DFT results

compound; case; functional; remark; W 4f7/2 core-level binding energy relative to EF (calibrated against one experimental peak) [eV]; W 4f7/2 chemical shift referenced to the substrate's own W 4f7/2 line [eV]
bare W(110); "surface W atom (bonded to H and 10 W; level with the adsorbate-free surface's top heavy atom; one of 4 alike) beside the adsorbed product of the step H2 → H* + H* (H2 dissociates at a bond to H), coverage 0.88 per nm²"; RPBE ΔSCF on r2SCAN+rVV10 geometries; "its lab check passed, but had no case like this; the product may have lower forms"; 31.23; -0.16